ScIrGa2 (Cmcm), (110) surface, 7.7 Å film
functional: r2SCAN meta-GGA
D(E) averaged from about 0.2 eV below to about 0.2 eV above E_F: 0.563 states/eV per atom